ordered CdSe0.5Te0.5 (P-4m2), [001] axis strained uniaxially by -0.75% by LMBJ → theoretical band-gap energy 1.6 eV
ScGa2Al2N5 (R3m) by HSE12 → theoretical band-gap energy 4.2 eV
YCrSi (P4/nmm) by mBEEF (remark: not the ground state; doubtful) → theoretical band-gap energy 0.0 eV
SrCO3 (strontium carbonate) (R3m), [0001] axis strained uniaxially by -0.75% by SCAN → theoretical band-gap energy 5.1 eV
WNi6Zn (P4/mmm) by TM (remark: doubtful: the cell isn't fully relaxed) → theoretical band-gap energy 0.0 eV
Cd2Mg4S5O (Cm) by DFT-HSE06 → theoretical band-gap energy 2.3 eV
TiN (titanium nitride), under biaxial strain of +1% in the (001) plane by DFT-HSE06 → theoretical band-gap energy 0.0 eV [experiment: unstrained TiN (rock-salt (B1), Fm-3m): band gap 0 eV (a metal, no gap)]
NbCr3 (Immm) by HSE12s → theoretical band-gap energy 0.0 eV
Sc3Bi2Se (C2/m) by DFT-r2SCAN → theoretical band-gap energy 0.0 eV
ZnSnO2 (I4mm) by evGW0@r2SCAN → theoretical band-gap energy 2.5 eV
CsMg4PAs2 (P4/mmm), at 1.5 gigapascals by HISS → theoretical band-gap energy 2.1 eV
Sc2SeTe2 (R-3m), shear strain of +2.25% between the [1-100] and [11-20] directions by DFT-r2SCAN → theoretical band-gap energy 0.4 eV
ordered SrAgP0.5As0.5 (P-6m2) by DFT-r2SCAN → theoretical band-gap energy 0.3 eV
CaLa2ZrO6 (R3) by HISS → theoretical band-gap energy 6.8 eV
Cu2SnCl6 (R3), under biaxial strain of -1.5% in the (0001) plane by TASK → theoretical band-gap energy 1.2 eV
ordered MgS0.25Se0.75 (Pm-3m) by DFT-HSE06 → theoretical band-gap energy 2.8 eV
Mg3Zn4O7 (R3m) by HISS → theoretical band-gap energy 3.9 eV
ordered Sn0.125Si0.875 (I-42m) by mTASK → theoretical band-gap energy 1.0 eV
SrBiF5 (C2/c) by DFT-HSE06 → theoretical band-gap energy 6.0 eV
YScPd2 (Fm-3m) by DFT-r2SCAN → theoretical band-gap energy 0.0 eV
antiperovskite Mg3NAs (Pm-3m) by vdW-DF-cx → theoretical band-gap energy 1.6 eV
LiZn2GaO4 (I-42m) by BLYP → theoretical band-gap energy 1.9 eV
AlVO4 (aluminum vanadate) (C2/m) by evGW0@r2SCAN → theoretical band-gap energy 4.8 eV
InGaZnO4 (R3m) by r2SCAN+D3(BJ)-ATM → theoretical band-gap energy 1.8 eV [experiment: InGaZnO4 (R-3m): band gap 3.5 eV (single crystal)]